DFT results

According to rev-vdW-DF2, the reaction TaCp(CO)4* → Ta(cyclo[CCHCHCHCH])(CO)4* + H* on Si-terminated TaSi2(10-12) (remark: the surface itself rearranges) has a breaking C-H bond distance at the TS of 1.50 Å, a magnitude of the imaginary vibrational wavenumber at the saddle point, slab kept rigid of 777 cm⁻¹, a net Bader charge of the adsorbate at the transition state of -2.06 e and a ZPE correction to the forward barrier of -0.20 eV.